DFT results

Formula	Symmetry	System	Functional	Result
MgLa2CoC (magnesium lanthanum cobalt carbide)	P4/mmm, No. 123	boron atom occupying a carbon lattice site, 1 of 6 replaced	LDA	density of states within about 0.4 eV of the Fermi level 0.665 states/eV per atom
L12 NbRh3	-	copper atom occupying a rhodium lattice site, doped with 16.7% copper	HISS	density of states within about 0.4 eV of the Fermi level 0.325 states/eV per atom
Sc-Hf-Ir compound ScHfIr2	Immm, No. 71	-	LDA	density of states within about 0.4 eV of the Fermi level 0.569 states/eV per atom
V4AlC2P	P-6m2, No. 187	-	rev-vdW-DF2	density of states within about 0.4 eV of the Fermi level 0.520 states/eV per atom
CaY2ZrAs4 (calcium yttrium zirconium arsenide)	P2/m, No. 10	-	HISS	density of states within about 0.4 eV of the Fermi level 0.083 states/eV per atom
Nb4AlC2As	P-6m2	neutral Al-on-As antisite, 32-atom cell	r2SCAN	density of states within about 0.4 eV of the Fermi level 0.348 states/eV per atom
ordered PtS0.25Se1.75	P3m1, No. 156	iodine atom occupying a selenium lattice site (site 1 of 7), 1 of 21 replaced	rVV10	density of states within about 0.4 eV of the Fermi level 0.324 states/eV per atom
Pd3Au3In2	Pmmm	-	PBEsol	density of states within about 0.4 eV of the Fermi level 0.324 states/eV per atom
Ba2ZrCrO6 (barium zirconium chromium oxide)	Fm-3m, No. 225	niobium atom occupying a chromium lattice site, 1 of 4 replaced	PBEsol	density of states within about 0.4 eV of the Fermi level 0.246 states/eV per atom; spin polarisation near the Fermi level 99.99 %; net spin moment of the cell 7 μB; largest spin moment on one atom 1.943 μB
SrCaMg4Pt2	Pm	-	rev-vdW-DF2	density of states within about 0.4 eV of the Fermi level 0.501 states/eV per atom
phi-AgIn2	I4/mcm, No. 140	hafnium atom occupying a silver lattice site, 1 of 8 replaced	HSE06	density of states within about 0.4 eV of the Fermi level 0.377 states/eV per atom
Cu3AsS4	P-43m, No. 215	vanadium atom occupying a copper lattice site, 1 of 12 replaced	PBEsol	density of states within about 0.4 eV of the Fermi level 0.337 states/eV per atom
Mg2PtGaO6 (magnesium platinum gallium oxide)	R3, No. 146	germanium atom occupying a gallium lattice site, 1 of 4 replaced	HSEsol	density of states within about 0.4 eV of the Fermi level 0.280 states/eV per atom
Mo-Ag compound Mo5Ag	C2/m, No. 12	-	BEEF-vdW	density of states within about 0.4 eV of the Fermi level 0.713 states/eV per atom
Ba3MgO	Pm-3m	Zn substituting for Mg, 1 in 8	r2SCAN	density of states within about 0.4 eV of the Fermi level 0.866 states/eV per atom
Fe12Ga3Ge (iron gallium germanide)	Imm2, No. 44	-	r2SCAN	density of states within about 0.4 eV of the Fermi level 0.569 states/eV per atom; spin polarisation near the Fermi level -35.14 %; largest spin moment on one atom 2.527 μB